Simulation summary

* MoRh2Pt2 [C2/m]: r²SCAN shear modulus G 133 GPa, E 346 GPa, Poisson's ratio σ 0.30, ρ 15.7 g/cm³, B 285 GPa, elastic anisotropy (universal index) 0.40
* FeP4O12 [P21, No. 4]: r²SCAN+U shifted to the HSE06 gap zero-frequency electronic refractive index 1.92, high-frequency dielectric constant ε∞ 3.67, real part of the complex refractive index at 589 nm 1.39, Δn (long-wavelength limit) 0.658, birefringence (λ = 589 nm) 0.819, photon energy hν at the 1 per micron onset of direct absorption 1.42 eV
* NaNi2H3S2O10 [C2/m]: r²SCAN+U Ni atomic magnetic moment μ(Ni) 1.71 Bohr magnetons
* Hf3AsN [Cmcm]: r²SCAN bare Drude plasma energy 3.22 eV, minimum unscreened plasma energy over polarizations 2.38 eV, lowest plasmon energy 20.55 eV, Q_LSP (−ε′/ε″) at 633 nm 0.05, solar absorptance of an opaque sample 44 %, luminous transmittance T_lum for a 10 nm thin film 25 %
* Sc6SiAs2Te3 [C2/m, No. 12]: r²SCAN first-neighbor distance r(Sc–Si) 2.67 Å, first-neighbor distance r(Sc–As) 2.71 Å, first-neighbor distance r(Sc–Te) 2.97 Å
* Nb3IrN [Cmcm]: r²SCAN density of electronic states at εF 0.71 per eV per atom
* AuCu12Pd3 [P4/mmm, No. 123]: r²SCAN worst-axis resistivity scaling figure of merit ρ0 × λ 10.5 ×10⁻¹⁶ Ω m²
* C15H10ClN3O5 [P-1, No. 2]: r²SCAN+rVV10 calculated band gap 1.24 eV
* RhY6S4 [Cmcm, No. 63]: r²SCAN first-neighbor distance r(Y–S) 2.73 Å, first-neighbor distance r(Y–Rh) 2.77 Å
* Ni2ScY [P4/mmm, No. 123]: r²SCAN elastic tensor component C11 163 GPa, elastic tensor component C12 67.5 GPa, elastic tensor component C13 69.5 GPa, elastic tensor component C33 172 GPa, elastic tensor component C44 36.2 GPa, elastic tensor component C66 42.0 GPa
* YLi3Br6 [C2, No. 5]: HSE06 calculated band gap 5.33 eV
* ZrPdLi4O6 [C2, No. 5]: r²SCAN r2SCAN band gap before spin-orbit correction 2.20 eV